orthorhombic TiNb3Si2 (space group No. 42) was studied in vdW-DF-cx (remark: doubtful: it includes the strain energy of another functional's geometry), where its energy of mixing from Ti2Si and Nb2Si in the I4/mcm structure equals -13.31 meV/atom.